Simulation summary

Crystal & System & Functional & Remark & Adsorption energy (negative if bound) [eV] \\
\hline
Mo(C6H6)2 on amorphous SiO2 with 4.1 Si-CH3 groups/nm² & undissociated, 0.69 molecules/nm² & HSE06-D3//r²SCAN+rVV10 & not checked against measurements; one small patch, and a learned potential made the glass & -0.64 \\